DFT results

BaSrCd2O2S2 in P3m1 was studied in r2SCAN+D3(BJ) (remark: without LO-TO splitting), where its highest-frequency Γ mode without LO–TO splitting equals 537 cm^-1.
Within DFT (PBEsol), hexagonal Ta4SnC2As in P-6m2 is found to have an average DOS within approximately ±0.2 eV of the Fermi level of 0.403 states/eV per atom, a VRH shear modulus G of 97.88 GPa, an E_Hill of 253.3 GPa, a C11 of 307.6 GPa, a C12 of 109.3 GPa and a C13 of 179.1 GPa.